## amorphous SiO2 with 4.1 OH per nm², MoO2Cl2 adsorbed on a full inhibitor layer of benzotriazole (bound by benzotriazole + OH* → C6H4N3* + H2O; 2.1 per nm²), less one molecule per cell,, 1.45 nm² cell, gas at 10 Pa
transition-state theory on r²SCAN+rVV10 results
remark: not checked against measurements; a better pose may have been missed; one patch of a glass that a learned potential made; the reference layer relaxed to a lower form; the slab has a lower form; with estimated vibrations
log10 of the equilibrium site occupancy (fraction of sites) by the intact molecule at 400 °C, neglecting reactions: -7.0

## bare Ru(0001) slab, RuO4 adsorbed on a full inhibitor layer of aniline (bound by aniline → C6H6N* + ½ H2; 1.9 per nm²), less one molecule per cell,, surface cell area 1.57 nm², p = 10 Pa
transition-state theory on optB88-vdW//r²SCAN+rVV10 results
remark: not checked against measurements; with estimated vibrations
log10 of the equilibrium site occupancy (fraction of sites) by the intact molecule at 250 °C, neglecting reactions: 0.0